{"formula": "wurtzite GaN", "sg": "P63mc, hexagonal", "case": "Zn_Ga–B_Ga, lowest-energy configuration for each charge state", "xc": "DD-r2SCAN", "remark": "not checked against measurements", "acceptor level (1-/0) above Ev [eV]": 0.88, "pressure derivative of the (0/-1) level position above the valence-band maximum [meV/GPa]": -40, "pressure coefficient of EC − ε(0/-1) [meV/GPa]": 78}
{"formula": "TaN", "sg": "P-6m2, hexagonal", "case": "I_i migration, in its equilibrium configuration I kicks out a host N atom and occupies its site", "xc": "r2SCAN+rVV10 on rescaled r2SCAN geometries", "remark": "not checked against measurements; the small cell strains the interstitial, raising its energy; the small cell strains the saddle, raising its energy; a lower path may have been missed", "migration energy for three-dimensional diffusion excluding zero-point energy [eV]": 7.25, "3D diffusion barrier with r2SCAN zero-point correction [eV]": 7.24}
{"formula": "monoclinic HfO2", "case": "Sn_Hf–Sc_Hf, charge 0, spin 1/2, about C1 symmetry, nucleus: Hf with 7 O at 2.04 to 2.23 Å, 2.23 Å from the atom with the most spin", "xc": "DD-PBE0 on HSE06 geometries", "net unpaired spin inside the atomic Voronoi polyhedron [electrons]": -0.012}
{"formula": "Re monomer on Rh(110)", "xc": "DFT-PBEsol", "remark": "the adatom is metastable, as it's lower once it enters or rearranges the surface", "shortest distance to an Rh atom at the most stable adsorption site [angstrom]": 2.42, "height above the topmost atom of the clean surface at the most stable adsorption site [angstrom]": 1.12, "net atomic charge from Bader analysis at the most stable site [e]": 0.37, "absolute Hirshfeld spin moment of the adatom at its most stable site [μ_B]": 0.00}
{"formula": "RuCp2 adsorbed on fluorinated α-Al2O3(1-102), with 8.2 terminal F and 8.2 bridging F per nm²", "case": "adsorbed without dissociation, 0.82/nm²", "xc": "HSE06-D3//r2SCAN+rVV10", "remark": "not checked against measurements; the clean slab may have lower forms; the surface is metastable, as it has a lower form; a bond of the surface opens", "adsorption energy (negative if bound) [eV]": -2.45}
{"formula": "α-cristobalite SiO2(101) with 4.9 single silanols per nm²", "case": "band of the bend of OH bonded to Si (mixed with the Si-O stretch of OH bonded to Si; motion of the slab's own bonds; the 2nd highest in wavenumber of 3 such; one mode per cell) at the reacting site after the step Ge-O-H* + HfCl4 → Ge-O-HfCl3* + HCl (earlier: GeCl4 binds at O-H and loses Cl as HCl, then H2O replaces the grafted group's Cl with OH, releasing HCl (three times)), 1.6 nm² cell", "xc": "r2SCAN+rVV10", "remark": "the product may have lower forms", "contribution of the assigned motion to the band [%]": 40}
{"formula": "wurtzite AlN", "case": "Zn_Al–Be_Al, charge -1, spin 1/2, about Cs symmetry, nucleus: N with 1 Be at 1.81 Å, 2 Al at 1.90 Å and 1 Zn at 2.24 Å, with the most spin", "xc": "r2SCAN on HSE06 geometries", "remark": "in a test radical the isotropic part was over 25% off the all-electron value", "isotropic hyperfine parameter A_iso of ¹⁴N [MHz]": 35.5, "axial part b of the ¹⁴N hyperfine interaction (A∥ = a_iso + 2b) [MHz]": 28.8}
{"formula": "B1 MgO", "case": "V_O–Na_Mg, charge 0, spin 1/2, about C4v symmetry, nucleus: O with 6 Mg at 2.09 to 2.13 Å, 2.09 Å from the atom with the most spin, mean of 4 alike", "xc": "r2SCAN on HSE06 geometries", "remark": "the sign means little, as η is near 1", "¹⁷O nuclear quadrupole coupling e²Qq/h [MHz]": -0.51}